formula; symmetry; functional; static refractive index n(0); high-frequency relative permittivity; index of refraction n for 589 nm light; long-wavelength birefringence; double refraction for 589 nm light; optical absorption edge at 1 μm⁻¹ (direct transitions only) [eV]
YSbSe3; P21/m, monoclinic; r²SCAN+rVV10 shifted to the HSE06 gap; 3.03; 9.15; 3.51; 0.280; 0.663; 1.75